Computed values

- Mg2OCN2 (P63/mmc): r²SCAN+rVV10 crystal density 2.89 g/cm³, ΔE vs. competing phases 37 meV per atom, cohesive energy per atom 5.46 eV/atom
- lithium manganese copper phosphide (Li3Mn4CuP4) (P4/nmm): r2SCAN meta-GGA crystal density 3.73 g/cm³, ΔE vs. competing phases 8 meV per atom, cohesive energy per atom 3.59 eV/atom